DFT results

r²SCAN predicts that RhMn2V (#123) has a ΔH_f of -0.4 eV atom⁻¹.

r²SCAN gives PuNp3Li2S6 (#12) a ΔH_f of -2.0 eV atom⁻¹.